| formula | symmetry | system | functional | remark | result |
|---|---|---|---|---|---|
| BaSrPdGa | R3m | - | HSE06 | - | density of states within about 0.2 eV of the Fermi level 0.786 states/eV per atom; mean Fermi velocity 4.411 10⁵ m/s |
| La₄CoTe₂ | I4/mmm | - | HSE06 | - | density of states within about 0.2 eV of the Fermi level 0.567 states/eV per atom |
| Pd₄P(110) | I4₁/a | 3.6 Å thick film | r2SCAN+rVV10 | - | density of states within about 0.2 eV of the Fermi level 0.561 states/eV per atom |
| Co₂PdAl₃(110) | P4/mmm | 7.9 Å thick film | GAM | - | density of states within about 0.2 eV of the Fermi level 0.551 states/eV per atom; spin polarisation near the Fermi level -37.34 %; largest spin moment on one atom 1.084 μB |
| Ti5Co4Al | P4/mmm | (101) surface, 5.7 Å film | r2SCAN | doubtful | density of states within about 0.2 eV of the Fermi level 0.750 states/eV per atom; spin polarisation near the Fermi level 20.50 %; largest spin moment on one atom 1.441 μB |
| PtAg₃ | - | slab cut parallel to the (010) plane, ~8 Å slab cut parallel to {110} of the cubic parent structure, with Cu occupying the outermost Ag sites | HSE06 | - | density of states within about 0.2 eV of the Fermi level 0.290 states/eV per atom |
| Pd₃S(100) | Cmcm | 14.6 Å thick film | r2SCAN | - | density of states within about 0.2 eV of the Fermi level 0.426 states/eV per atom |
| Hf₃Zr₂CN₄(110) | I4mm | 4.5 Å thick film | PBEsol | - | density of states within about 0.2 eV of the Fermi level 0.491 states/eV per atom |
| La₂ScGe₂(100) | P4/mbm | 7.5 Å thick film | LDA | - | density of states within about 0.2 eV of the Fermi level 1.292 states/eV per atom |
| Sc₅Ru₄Rh(110) | P4/mmm | 9.0 Å thick film | optB88-vdW | - | density of states within about 0.2 eV of the Fermi level 0.874 states/eV per atom |
| AlB2-type zirconium boride(10-11) | P6/mmm | 8.6 Å thick film | r2SCAN+SOC | - | density of states within about 0.2 eV of the Fermi level 0.225 states/eV per atom |
| Ag₆ZnGa₅(010) | C2/m | 8.7 Å thick film | r2SCAN | - | density of states within about 0.2 eV of the Fermi level 0.309 states/eV per atom |
| TiCoGe | - | slab cut parallel to the (10-10) plane, thickness ≈ 10 Å, indices referred to the ordered cell, Pd substituted for the outermost Co | HSE06 | - | density of states within about 0.2 eV of the Fermi level 0.489 states/eV per atom |
| TiMoN₂ | P-3m1 | - | PBEsol | - | density of states within about 0.2 eV of the Fermi level 0.282 states/eV per atom; mean Fermi velocity 3.431 10⁵ m/s |
| MoIr | - | (110) film, about 10 Å thick ({100} on the underlying cubic axes), with Co for the outermost Ir | vdW-DF-cx | - | density of states within about 0.2 eV of the Fermi level 1.091 states/eV per atom; spin polarisation near the Fermi level -14.66 % |
| ZrPd₅In₄ | P4/mmm | - | HSE12s | - | density of states within about 0.2 eV of the Fermi level 0.301 states/eV per atom |